Simulation summary

compound  symmetry  functional  total magnetic moment per atom [μB/atom]
2H-NbS2  P63/mmc  r2SCAN  0.0
CaBaLi<sub>3</sub>PN<sub>4</sub>  #2  r2SCAN  0.0
Ni<sub>2</sub>CsSiAsO<sub>7</sub>  #148  r²SCAN+U+rVV10  0.0
CaGeOSe2  P212121  r²SCAN+rVV10  0.0